* NiCuAuZn in Pmmm: PBEsol + SOC total e–ph coupling constant 0.13, relative contribution of the three lowest phonon branches to λ 37 %, T_c 0.00 K, superconducting Tc from anisotropic theory 0.00 K, renormalized Sommerfeld coefficient γ_0(1 + λ_ep) 2.7 mJ/(K² mol of formula units), D(E_F) including both spins 0.25 per eV per atom
* SrPdSi3 in I4mm: r²SCAN total e–ph coupling constant 0.56, relative contribution of the three lowest phonon branches to λ 27 %, T_c 2.6 K, superconducting Tc from anisotropic theory 2.7 K, superconducting transition temperature from the McMillan formula 2.9 K, superconducting transition temperature from the Allen–Dynes formula 3.0 K
* Y2Au2In in P4/mbm: r²SCAN total e–ph coupling constant 0.59, relative contribution of the three lowest phonon branches to λ 27 %, T_c 1.2 K, superconducting Tc from anisotropic theory 1.5 K, superconducting transition temperature from the McMillan formula 1.4 K, superconducting transition temperature from the Allen–Dynes formula 1.5 K
* Sr2CuGe3 in Fmmm: r²SCAN total e–ph coupling constant 0.13, relative contribution of the three lowest phonon branches to λ 13 %, T_c 0.00 K, superconducting Tc from anisotropic theory 0.00 K, renormalized Sommerfeld coefficient γ_0(1 + λ_ep) 1.9 mJ/(K² mol of formula units), D(E_F) including both spins 0.12 per eV per atom
* WGe2 in Pnma: PBEsol + SOC total e–ph coupling constant 0.10, relative contribution of the three lowest phonon branches to λ 13 %, T_c 0.00 K, superconducting Tc from anisotropic theory 0.00 K, renormalized Sommerfeld coefficient γ_0(1 + λ_ep) 1.1 mJ/(K² mol of formula units), D(E_F) including both spins 0.15 per eV per atom
* Ba3Ga2Al3 in P6_3/mmc: r²SCAN total e–ph coupling constant 0.61, relative contribution of the three lowest phonon branches to λ 12 %, T_c 1.9 K, superconducting Tc from anisotropic theory 1.9 K, superconducting transition temperature from the McMillan formula 2.3 K, superconducting transition temperature from the Allen–Dynes formula 2.3 K